Within LAK on r²SCAN geometries, a Ga atom (bonded to 4 O; 3.06 Å from the defect) at an O vacancy (charge +2; the missing O was bonded to 4 Ga; nearest metals Ga at 2.0 Å, Ga at 2.1 Å, Ga at 2.5 Å, Ga at 2.7 Å and Ga at 3.1 Å) in amorphous Ga2O3 (a-Ga2O3) (remark: such values missed their lab check; a learned potential made the glass) is found to have a ⁷¹Ga quadrupole coupling C_Q (eQV_zz/h) of 8.4 MHz.

Within HSE06 on r²SCAN geometries, a Ga atom (bonded to 4 O; to 5 O without the defect; 3.01 Å from the defect) at interstitial H (charge +1; as a hydroxyl; nearest metals In at 2.5 Å, Ga at 2.7 Å, In at 2.7 Å, In at 2.8 Å and Ga at 2.9 Å) in amorphous In-Ga oxide (In:Ga = 1:1) (remark: such values missed their lab check; a learned potential made the glass; the sign means little, as η is near 1) is found to have a ⁷¹Ga quadrupole coupling C_Q (eQV_zz/h) of 31.5 MHz.

A Ga atom (with a share of the trapped electrons; neighbours O at 1.83, 1.86 and 1.96 Å; nearest metal In at 2.62 Å; 3.91 Å from the defect) at interstitial H (charge -1; as a hydroxyl; nearest metals Zn at 2.4 Å, Ga at 2.4 Å, Ga at 2.4 Å, Ga at 2.5 Å and Ga at 2.7 Å) in amorphous In-Ga-Zn-O (In:Ga:Zn = 1:4:1) was studied in r²SCAN (remark: such values missed their lab check; a learned potential made the glass; metals trap two of the electrons, and in HSE06 such forms are almost never as stable as charge +1; includes a lasting rearrangement of the glass), where its ⁷¹Ga quadrupole coupling C_Q (eQV_zz/h) equals 21.4 MHz and its ηQ equals 0.58.

Within HSE06 on r²SCAN geometries, a Ga atom (bonded to 5 O at 1.84 to 2.09 Å) in a-In-Ga-O (cation ratio In:Ga = 2:1) (pristine, quenched model 4) (remark: such values missed their lab check; a learned potential made the glass) is found to have a ⁷¹Ga quadrupole coupling C_Q (eQV_zz/h) of 24.0 MHz.